Simulation summary

## zircon-type hafnium(IV) silicate, oxygen vacancy, charge -1, spin 1/2, about Cs symmetry, nucleus: Si with 4 O at 1.59 to 1.64 Å, 3.16 Å from the atom with the most spin
DD-PBE0 on HSE06 geometries results
remark: this charge is never the stable one
net spin on the atom (in its Voronoi cell): 0.008 electrons

## metallic rhodium in Fm-3m, no. 225, interstitial sulfur atom at the 1/2⟨110⟩ edge dislocation, b = 1/2⟨110⟩, line direction ⟨112⟩, slip plane (111), defect spacing of 9.3 Å along the line
RPBE on PBEsol geometries results
remark: the same calculation in r2SCAN missed its lab check in other metals
binding energy to the dislocation (positive if they attract): 2.00 eV

## amorphous indium gallium zinc oxide with an atomic ratio of In:Ga:Zn = 2:1:3, O atom (bonded to 2 In and 2 Ga; 3.59 Å from the defect) at an O vacancy holding one H (charge +1; as H on metal; the missing O was bonded to 2 In, 1 Ga and 1 Zn; nearest metals In at 2.1 Å, In at 2.3 Å, Ga at 2.3 Å, Zn at 3.0 Å and Zn at 3.4 Å)
HSE06 on r²SCAN geometries results
remark: such values missed their lab check; a learned potential made the glass; the sign means little, as η is near 1
quadrupole coupling C_Q of ¹⁷O: -1.75 MHz

## amorphous oxide of In and Ga in the atomic ratio 2:1, O atom (bonded to 3 In and 1 Ga; 3.22 Å from the defect) at an O vacancy (charge +2; the missing O was bonded to 3 In and 1 Ga; nearest metals Ga at 2.1 Å, In at 2.2 Å, In at 2.6 Å, In at 2.6 Å and Ga at 3.3 Å)
r2SCAN results
remark: not checked against measurements; a learned potential made the glass; without the cell's charged background, about 0.2 eV higher per unit of positive charge; with the core hole its sign may differ
initial-state O 1s binding-energy shift (relative to its element's mean in the defect-free film): 0.68 eV
initial-state O 1s binding-energy shift (relative to the same atom without the defect): 0.08 eV

## vacuum-separated HfO2 (-101) slab containing 8 cation layers and constructed from the monoclinic structure (space group P21/c), 4 H2O(ads) per side per cell, cell area 35 Å²
LDA on r²SCAN+rVV10 geometries results
remark: the same calculation in r2SCAN+rVV10 missed its lab check
surface energy (mean of both faces, relative to the crystal and free H2O at 0 K): -1.13 J/m2
energy change from the bare film (per H2O taken up, negative if favorable): -1.540 eV

## gaseous LaI3⁻, doublet, anion of: lanthanum triiodide
ωB97X-D3(BJ) results
Hirshfeld charge on the La atom: 0.18 e
Hirshfeld charge on each I atom: -0.39 e
Hirshfeld spin population on the La atom: 0.92
Hirshfeld spin population on each I atom: 0.03

## isolated neutral Tc–Os diatomic system, for the lowest-energy unrestricted determinant found
scalar-relativistic CCSD(T) results
remark: unlike r2SCAN's
net number of unpaired spins (0.35 Å apart): 3
net number of unpaired spins (0.4 Å apart): 1

## amorphous In-Ga-Zn oxide (In:Ga:Zn = 5:1:3), 12 O atoms (those within 4 Å of the defect) at an O vacancy holding one H (charge -1; as H on metal; the missing O was bonded to 3 In and 1 Zn; nearest metals In at 1.9 Å, Zn at 2.3 Å, In at 2.3 Å, In at 2.5 Å and In at 3.7 Å)
r2SCAN results
remark: not checked against measurements; a learned potential made the glass; it may ionize in a larger cell; metals trap two of the electrons, and in HSE06 such forms are almost never as stable as charge +1; without the cell's charged background, about 0.2 eV higher per unit of positive charge
mean initial-state O 1s binding-energy shift (relative to the same atoms without the defect): -0.08 eV